NbVMo₂Pt₈ (space group Fmmm) was studied in PET-OMat-S (machine-learned potential), where its highest zone-centre vibration of the computed cell equals 235.3 cm⁻¹ and its energy of mixing from NbMoPt4 and VMoPt4 in the Pmmm structure equals 1.097 meV/atom.

Within PBEsol, K₄ThO₄ (space group C2/m) is found to have an elastic Debye temperature of 248.7 K.

Within HISS, a neutral Ni vacancy in ScNi4Ga (space group F-43m) (24-atom cell) is found to have a density of states within about 0.4 eV of the Fermi level of 0.428 states/eV per atom.

Within PBEsol, HfGeN2O (space group Cc) is found to have a shear modulus (Hill average) of 30.43 GPa, a Young's modulus (Hill average) of 81.13 GPa, a transverse speed of sound in a polycrystal of 2.314 km/s and an elastic Debye temperature of 299.1 K.